Calculated properties

| compound | theory | remark | result |
|---|---|---|---|
| amorphous Si95B5 oxynitride with 62% N | r2SCAN with HSE06's shift | a learned potential made the glass | calculated Eg (Tauc) 5.13 eV; refractive index (633 nm) 1.831 |
| amorphous 73.4TiO2-26.6Bi2O3 (mol%) | r2SCAN with HSE06's shift | a learned potential made the glass | calculated Eg (Tauc) 3.71 eV; refractive index (633 nm) 2.407 |
| amorphous 78.8SiO2-18.2Na2O-3B2O3 (mol%) | r2SCAN with HSE06's shift | a learned potential made the glass | calculated Eg (Tauc) 6.11 eV; refractive index (633 nm) 1.506 |
| amorphous Ge50Te20S30 | r2SCAN with HSE06's shift | a learned potential made the glass; this method failed a lab check: Tauc gap, between like materials | calculated Eg (Tauc) 0.513 eV |
| amorphous 55.5SiO2-15.6B2O3-28.9MgO (mol%) | r2SCAN with HSE06's shift | a learned potential made the glass | calculated Eg (Tauc) 6.69 eV; refractive index (633 nm) 1.506 |
| amorphous Zr71Ti29 oxide | r2SCAN with HSE06's shift | a learned potential made the glass | calculated Eg (Tauc) 4.37 eV; refractive index (633 nm) 2.257 |
| amorphous 95SiO2-5BaO (mol%) | r2SCAN with HSE06's shift | a learned potential made the glass | calculated Eg (Tauc) 7.11 eV; refractive index (633 nm) 1.502 |
| amorphous 40Ta2O5-20Nb2O5-40TiO2 (mol%) | r2SCAN with HSE06's shift | a learned potential made the glass | calculated Eg (Tauc) 4.34 eV; refractive index (633 nm) 2.177 |
| amorphous Sb36As19P15Te30 | r2SCAN with HSE06's shift | a learned potential made the glass; this method failed a lab check: Tauc gap, between like materials | calculated Eg (Tauc) 0.463 eV |
| amorphous 60.1SiO2-18.2Y2O3-16.8Al2O3-4.9B2O3 (mol%) | r2SCAN with HSE06's shift | a learned potential made the glass | calculated Eg (Tauc) 6.41 eV; refractive index (633 nm) 1.673 |
| amorphous 33.3B2O3-66.7SiO2 (mol%) | r2SCAN with HSE06's shift | a learned potential made the glass | calculated Eg (Tauc) 8.16 eV; refractive index (633 nm) 1.462 |
| amorphous Ta50Ti40Bi10 oxide | r2SCAN with HSE06's shift | a learned potential made the glass | calculated Eg (Tauc) 4.15 eV; refractive index (633 nm) 2.259 |